PBE gives Hf3Sn3N8 (P-6) an elastic constant C33 of 241.0 GPa and an elastic constant C44 of 31.26 GPa. r2SCAN+rVV10 predicts that LuPbAsI2 (P-6m2) has a CBM effective mass of 1.17 m0.